Simulation summary

| Compound | Symmetry | Method | Remark | Enthalpy of mixing ΔH_mix from the P-62m end members KS and KO [meV per atom] |
|---|---|---|---|---|
| K₆SO₅ | P31m | PBE | doubtful: the cell and its end members may not have kept one structure | -12.39 |